{"formula": "Li2BeI4", "sg": "I-42m", "xc": "r2SCAN+rVV10", "I 5p orbital occupancy per atom": 5.4, "occupied I 5p band center relative to the valence band maximum [eV]": -1.24}